Calculated properties

Sc₆CoTe₅ in C2/m, monoclinic; r²SCAN+rVV10; nearest-neighbour bond length d(Co–Sc) 2.44 angstrom; nearest-neighbour bond length d(Sc–Te) 2.94 angstrom
Pt₃MgCa₂Ge₄ in P4̄m2, tetragonal; DFT (r2SCAN); nearest-neighbour bond length d(Pt–Ge) 2.46 angstrom; nearest-neighbour bond length d(Mg–Ge) 2.63 angstrom; nearest-neighbour bond length d(Ca–Ge) 3.22 angstrom
Hf2Ta4C3As3 in C2/c; DFT (r2SCAN); nearest-neighbour bond length d(Ta–C) 2.23 angstrom; nearest-neighbour bond length d(Hf–C) 2.29 angstrom; nearest-neighbour bond length d(Hf–As) 2.67 angstrom
GaPtTa₆ in Pm3̄, cubic; DFT (r2SCAN); Ta–Ta nearest-neighbor distance 2.56 angstrom; nearest-neighbour bond length d(Ta–Pt) 2.88 angstrom; nearest-neighbour bond length d(Ta–Ga) 2.89 angstrom
Na3Mn2CrS6 in C2/m; DFT (r2SCAN); nearest-neighbour bond length d(Mn–S) 2.38 angstrom; nearest-neighbour bond length d(Cr–S) 2.41 angstrom; nearest-neighbour bond length d(Na–S) 2.79 angstrom
TaBiO₄ in Cm, monoclinic; DFT (r2SCAN); nearest-neighbour bond length d(Ta–O) 1.84 angstrom; nearest-neighbour bond length d(Bi–O) 2.12 angstrom
RhCrV in P4/nmm, tetragonal; DFT (r2SCAN); nearest-neighbour bond length d(V–Rh) 2.49 angstrom; Cr–Cr nearest-neighbor distance 2.52 angstrom
Sn₃Rh₂Y₃ in Cmcm, orthorhombic; DFT (r2SCAN); nearest-neighbour bond length d(Rh–Sn) 2.63 angstrom; nearest-neighbour bond length d(Y–Rh) 3.01 angstrom; nearest-neighbour bond length d(Y–Sn) 3.16 angstrom